DFT results

Formula & Symmetry & Theory & EFG Vzz (Sr) [×10²¹ V/m²] & Asymmetry parameter of the electric field gradient at Sr & Sr NQCC (absolute value) [MHz] & Highest Sr NQR frequency [MHz] & EFG Vzz (Zn) [×10²¹ V/m²] & Asymmetry parameter of the electric field gradient at Zn \\
\hline
SrZnGa₂Sn & Imm2 & DFT (r2SCAN) & 1.52 & 0.20 & 11.2 & 1.87 & -2.87 & 0.13 \\